Calculated properties

DFT (r2SCAN) predicts that langasite-type Ga₅La₃O₁₄Zr has a magnetic moment per atom of 0.00 μB/atom.
DFT (r2SCAN) predicts that rhombohedral Al₃CrMg₂S₈ [R3̄m, no. 166] has a magnetic moment per atom of 0.00 μB/atom.
r2SCAN+rVV10 predicts that tetragonal CdRb₂Se₄Si [I4̄2m, no. 121] has a magnetic moment per atom of 0.00 μB/atom.
DFT (r2SCAN) predicts that tetragonal BiMn₂O₆Sr [I4mm, no. 107] has a magnetic moment per atom of 0.70 μB/atom.
DFT (r2SCAN) predicts that orthorhombic O₆RbSbTe [Imma, no. 74] has a magnetic moment per atom of 0.00 μB/atom.
hybrid DFT (HSE06) gives tetragonal Ag₂BeSnTe₄ [I4̄2m, no. 121] a magnetic moment per atom of 0.00 μB/atom.
DFT (r2SCAN) gives tetragonal As₂CuGa₃Se₂ [P4̄m2, no. 115] a magnetic moment per atom of 0.00 μB/atom.
DFT (r2SCAN) predicts that C14 Al₂Hf [P6₃/mmc, no. 194] has a magnetic moment per atom of 0.00 μB/atom.
DFT (r2SCAN) gives cubic Co₂GeZn [Fm3̄m, no. 225] a magnetic moment per atom of 0.00 μB/atom.
DFT (r2SCAN) gives orthorhombic Er₄O₄S₃ [Amm2, no. 38] (remark: 4f moments left out) a magnetic moment per atom of 0.00 μB/atom.
DFT (r2SCAN) predicts that TiP-type HfP has a magnetic moment per atom of 0.00 μB/atom.
vdW-DF-cx gives InSiSe3 [R-3] a magnetic moment per atom of 0.00 μB/atom.
hybrid DFT (HSE06) gives Ca14CdZnO16 [P4/mmm] a magnetic moment per atom of 0.00 μB/atom.
DFT (r2SCAN) gives orthorhombic O₄PbSr₂ [Pbam, no. 55] a magnetic moment per atom of 0.00 μB/atom.
DFT (r2SCAN) gives rhombohedral O₁₂P₆V [R3̄, no. 148] a magnetic moment per atom of 0.05 μB/atom.
r2SCAN+rVV10 gives Mg2Ge2AsP3 [C2] a magnetic moment per atom of 0.00 μB/atom.
DFT (r2SCAN) gives tetragonal NiSb₂Ti₄ [I4/mcm, no. 140] a magnetic moment per atom of 0.00 μB/atom.
r2SCANh predicts that cubic Au₃NaO₄ [Pm3̄n, no. 223] has a magnetic moment per atom of 0.00 μB/atom.
DFT (r2SCAN) gives cubic PdSb₃ [Im3̄, no. 204] a magnetic moment per atom of 0.00 μB/atom.
vdW-DF3-opt2 gives 1T-TaTe2 [P-3m1] a magnetic moment per atom of 0.00 μB/atom.
DFT (r2SCAN) predicts that SrPtIn [Pnma] has a magnetic moment per atom of 0.00 μB/atom.
DFT (r2SCAN) predicts that monoclinic AcHg₂O [P2₁/m, no. 11] has a magnetic moment per atom of 0.00 μB/atom.
r2SCAN+rVV10 gives cubic Bi₄GaIn₃ [P4̄3m, no. 215] a magnetic moment per atom of 0.00 μB/atom.
DFT (r2SCAN) gives hexagonal KO₇SbZn₄ [P6₃mc, no. 186] a magnetic moment per atom of 0.00 μB/atom.
rev-vdW-DF2 predicts that Ca4Se3 [R-3m] has a magnetic moment per atom of 0.00 μB/atom.
DFT (r2SCAN) predicts that monoclinic Au₂Li₃Mg [C2/m, no. 12] has a magnetic moment per atom of 0.00 μB/atom.
DFT (r2SCAN) predicts that orthorhombic F₅Mg₂Na [Cmcm, no. 63] has a magnetic moment per atom of 0.00 μB/atom.
r2SCAN+rVV10 gives AuAsO4 [C2/c] a magnetic moment per atom of 0.00 μB/atom.
DFT (r2SCAN) gives Pt2NiGe [Fmmm] a magnetic moment per atom of 0.00 μB/atom.
DFT (r2SCAN) gives monoclinic C₂Sc₂Ta [C2/c, no. 15] a magnetic moment per atom of 0.00 μB/atom.
hybrid DFT (HSE06) predicts that rhombohedral AlInSb₂ [R3m, no. 160] has a magnetic moment per atom of 0.00 μB/atom.
hybrid DFT (HSE06) gives SrTeO4 [Pbcn] a magnetic moment per atom of 0.00 μB/atom.